{"formula": "CdP2Pb", "sg": "#122", "xc": "optB88-vdW", "incompressibility [GPa]": 50}
{"formula": "Ni2Sn", "sg": "#194", "xc": "PBEsol", "incompressibility [GPa]": 170}
{"formula": "MoNb2V", "sg": "#216", "xc": "PET-OMat-S (machine-learned potential)", "incompressibility [GPa]": 189}
{"formula": "N4PbSi3Ti8", "sg": "#166", "xc": "MACE-MPA-0 (machine-learned potential)", "incompressibility [GPa]": 169}
{"formula": "Ba4Se3Te", "sg": "I4/mmm", "xc": "PBEsol", "incompressibility [GPa]": 38}
{"formula": "BiSb5Se6Te3", "sg": "Cm", "xc": "MACE-MPA-0+D3(BJ) (machine-learned potential)", "incompressibility [GPa]": 38}
{"formula": "Mg6Sc5Zr3", "sg": "#38", "xc": "PET-MAD-S 1.6 (machine-learned potential)", "incompressibility [GPa]": 51}
{"formula": "LuN2Y", "sg": "#164", "xc": "PET-OMAD-S (machine-learned potential)", "incompressibility [GPa]": 184}
{"formula": "AuGe2Zr", "sg": "#129", "xc": "PET-OMAD-S (machine-learned potential)", "incompressibility [GPa]": 123}
{"formula": "Cr2Rh3Zn", "sg": "P4/mmm", "xc": "PBEsol", "incompressibility [GPa]": 221}
{"formula": "Al2Mo2NbV3", "sg": "#5", "xc": "PET-OMAD-S (machine-learned potential)", "incompressibility [GPa]": 173}
{"formula": "In3Pt5", "sg": "#55", "xc": "PBEsol", "incompressibility [GPa]": 191}
{"formula": "Y2Ge3", "sg": "Immm", "xc": "PBEsol", "incompressibility [GPa]": 82}
{"formula": "FeKS3", "sg": "#166", "xc": "PET-OMat-S (machine-learned potential)", "incompressibility [GPa]": 30}
{"formula": "Nb3VAu2", "sg": "Amm2", "xc": "r2SCAN", "incompressibility [GPa]": 184}
{"formula": "AlGa3Zr3", "sg": "#12", "xc": "PBEsol", "incompressibility [GPa]": 122}
{"formula": "Ba4Ru4AsP3F4", "sg": "I4mm", "xc": "PET-MAD-S 1.6 (machine-learned potential)", "incompressibility [GPa]": 71}
{"formula": "AlAu4Ba2Ge3", "sg": "#115", "xc": "HSE06", "incompressibility [GPa]": 70}
{"formula": "Fe4Ge2Zr", "sg": "#136", "xc": "PBEsol", "incompressibility [GPa]": 199}
{"formula": "BC3V6", "sg": "#12", "xc": "PBEsol", "incompressibility [GPa]": 275}
{"formula": "Co3FeTi12", "sg": "#12", "xc": "MACE-MPA-0 (machine-learned potential)", "incompressibility [GPa]": 134}
{"formula": "C3Mo2W4", "sg": "#8", "xc": "PBEsol", "incompressibility [GPa]": 345}
{"formula": "Ba3OsP6Rh3Ru2", "sg": "#22", "xc": "PET-MAD-S 1.6 (machine-learned potential)", "incompressibility [GPa]": 86}
{"formula": "LaHO2", "sg": "P21/m", "xc": "PBEsol", "incompressibility [GPa]": 93}